DFT results

[HSE06 hybrid DFT] zincite (zinc oxide), Cu_Zn, charge +1, spin 1, about C1 symmetry, nucleus: Zn with 4 O at 1.95 to 2.04 Å, 3.21 Å from the atom with the most spin, mean of 3 alike: ⁶⁷Zn quadrupolar coupling constant CQ = 11.4 MHz, electric field gradient asymmetry parameter = 0.42, N↑ − N↓ in the atom's Voronoi cell = 0.003 electrons, integrated s spin density inside the atomic PAW sphere = -0.002 electrons, d-orbital spin population in the atom's PAW sphere = 0.005 electrons
[PBEsol on HSE06 geometries] IGZO [P2/m, #10], Ga_Zn–N_O, Ga and Zn ordered in rows, charge +1, spin 1/2, on the O site with 2 Ga and 2 Zn at a mean 2.03 Å, about Cs symmetry, nucleus: Zn with 4 O at 1.93 to 2.02 Å, 2.55 Å from the atom with the most spin: ⁶⁷Zn quadrupolar coupling constant CQ = 8.49 MHz, N↑ − N↓ in the atom's Voronoi cell = 0.027 electrons
[r2SCAN on HSE06 geometries] silicon-I, As_Si–Zn_Si, charge 0, spin 1/2, about Cs symmetry, nucleus: Zn with 3 Si at 2.34 to 2.42 Å and 1 As at 2.45 Å, part of the defect, 2.41 Å from the atom with the most spin: ⁶⁷Zn quadrupolar coupling constant CQ = -24.0 MHz, N↑ − N↓ in the atom's Voronoi cell = 0.104 electrons
[DD-PBE0 on HSE06 geometries] sinoite (disilicon dinitride oxide), Zn_Si, charge +1, spin 3/2, about C1 symmetry, nucleus: Zn with 1 O at 1.81 Å and 3 N at 1.92 to 1.97 Å, part of the defect, 1.97 Å from the atom with the most spin (remark: not fully relaxed): ⁶⁷Zn quadrupolar coupling constant CQ = -21.2 MHz, N↑ − N↓ in the atom's Voronoi cell = 0.035 electrons